formula, system, functional, remark, "log10 of the net rate per site in s⁻¹ at 150 °C, ignoring competing reactions", "log10 of the net rate per site in s⁻¹ at 250 °C, ignoring competing reactions", "log10 of the net rate per site in s⁻¹ at 350 °C, ignoring competing reactions"
non-crystalline HfO2 with 6.7 surface OH groups per square nanometer, "reaction O-H* + Ru(EtCp)2 → O-Ru(EtCp)* + EtCpH (Ru(EtCp)2 = bis(ethylcyclopentadienyl)ruthenium) at a full inhibitor layer of acetylacetone (enol) (bound by Hacac + OH* → C5H7O2* + H2O; 3.3 per nm²), 1.19 nm² cell, gas at 10 Pa", transition-state theory on HSE06-D3(BJ)//r2SCAN+rVV10, "not checked against measurements; a higher saddle may lie on the way; a surface atom is drawn up, over an unknown barrier; an unconfirmed saddle; crowded by its periodic images; one patch of a glass that a learned potential made; with estimated vibrations", -48.2, -39.3, -33.3